Computed values

Au2AgAlTe4 in #121, substitutional bismuth on the gold site (BiAu), 1 in 8
functional: SevenNet-l3i5 (machine-learned potential)
substitutional energy: -0.55 eV

Rb3K2AgSb2 in #166
functional: AM05
effective mass of electrons: 0.16 m_0

Bi3AsSe3 in #11, substitutional chlorine on the selenium site (ClSe) (site 1 of 3), 1 in 12
functional: hybrid DFT (HSE06)
remark: doubtful: it includes the strain energy of another functional's geometry
substitutional energy: -0.52 eV

Ta4FeZn(101) in #124, 5.8 Å film
functional: DFT (r2SCAN)
mean nearest-neighbour (NN) spacing: 2.477 Å
separation of the film's two opposite outermost atomic planes: 4.416 Å
shortest interatomic distance: 2.321 Å

CuSiAsS in R3m, (11-20) surface, 3.8 Å film
functional: HISS
theoretical energy band gap: 2.28 eV

Ir2Rh3(010) in #11, 7.6 Å film
functional: DFT (r2SCAN)
work function Φ: 5.31 eV

1T-hafnium disulphide in #164, substitutional gold on the hafnium site (AuHf), 1 in 9
functional: rVV10
M_tot per cell: 1 Bohr magnetons
highest spin moment of any atom: 0.216 Bohr magnetons

ZrTa5Ru6 in #10
functional: PET-MAD-S 1.6 (machine-learned potential)
incompressibility: 197 GPa

Y2NiAl4Si2(101) in #139, 8.0 Å film
functional: DFT (r2SCAN)
γ_surf: 1.44 J m⁻²

L21 FeCo2Ga, substitutional zinc on the iron site (ZnFe), 1 in 8
functional: PET-OMat-S (machine-learned potential)
substitutional energy: 0.27 eV

MgZnSe2 in Cm
functional: DFT (PBEsol)
incompressibility: 56 GPa

Mo2C (dimolybdenum carbide) in #166, (11-20)-oriented surface, 7.4 Å film
functional: DFT (r2SCAN)
N(E) within ~0.2 eV of E_F: 0.766 states/eV per atom

Fe5Sn(10-10) in #164, 3.5 Å film
functional: HISS
theoretical energy band gap: 0.00 eV

VMnRuZn(110) in #216, 4.2 Å film
functional: DFT (r2SCAN)
remark: doubtful
theoretical energy band gap: 0.00 eV

In6NAs5 in #8
functional: B3LYP
remark: doubtful
theoretical largest gap near E_F: 0.287 eV
theoretical ε(lowest unoccupied) − ε(highest occupied): 0.287 eV

CaZn2P2 in #164
functional: WC
theoretical largest gap near E_F: 0.757 eV
theoretical ε(lowest unoccupied) − ε(highest occupied): 0.757 eV

Ca3SnSe4 in P4/mmm
functional: r2SCAN+SOC
volume: 26.5 Å^3/atom

AgCoF4 in #65, substitutional iridium on the cobalt site (IrCo), 1 in 4
functional: MS-B86bl
remark: not the ground state
M_tot per cell: 10.04 Bohr magnetons
highest spin moment of any atom: 2.939 Bohr magnetons

InGa6As6Sb in #8, neutral antisite arsenic on the gallium sublattice (AsGa) (site 6 of 6), 42-atom cell, from the pure elements
functional: PET-OMat-S (machine-learned potential)
E_f: 1.56 eV

TaNb6Ru7 in C2/m, (110) surface, 8.5 Å film
functional: DFT (r2SCAN)
N(E) within ~0.2 eV of E_F: 0.748 states/eV per atom

HfSn2S2Se4 in #12, ultrathin sheet, 1 layer
functional: rev-vdW-DF2
remark: doubtful: it includes the strain energy of another functional's geometry
E_f: -0.61 eV/atom

Cd3HgSe4 in Pmn21
functional: hybrid DFT (HSE06)
theoretical energy band gap: 1.09 eV

Ge9Si in Cm
functional: DFT (r2SCAN)
unit-cell edge length a: 13.24 Å
b lattice parameter: 3.994 Å
lattice parameter c: 9.781 Å

Sn2S3Se in #8, ultrathin sheet, 2 layers
functional: rev-vdW-DF2
remark: doubtful
electron affinity (EA): 5.70 eV